{"compound": "Cs1 K2 O8 P2 Sc1", "space_group": "P-3m1", "system": "substitutional Sr impurity at the K site, 1 of 4 replaced", "method": "r²SCAN+D3(BJ)-ATM", "substitution energy [eV]": 0.85}
{"compound": "N4 Ti2 Zr1", "space_group": "Cmcm", "system": "substitutional C impurity at the N site (next to 2 Ti and 2 Zr), 1 of 24 replaced", "method": "PET-OMAD-S (machine-learned potential)", "substitution energy [eV]": 3.91}
{"compound": "Ge11 Sn1", "space_group": "R3", "system": "substitutional As impurity at the Ge site (site 2 of 7), 1 of 44 replaced", "method": "MACE-MPA-0 (machine-learned potential)", "substitution energy [eV]": 0.06}
{"compound": "C1 N4 Nb1 Ta4", "space_group": "P3m1", "system": "substitutional Mo impurity at the Nb site, 1 of 4 replaced", "method": "optB88-vdW", "remark": "doubtful: it includes the strain energy of another functional's geometry", "substitution energy [eV]": 0.37}